| crystal | space group | case | theory | work function [eV] |
|---|---|---|---|---|
| orthorhombic La-Sn compound La3Sn4 | Cmcm | (010)-oriented surface | r2SCAN meta-GGA | 3.18 |
| OsIrAl2 | Fm-3m | (331) surface | r2SCAN meta-GGA | 4.95 |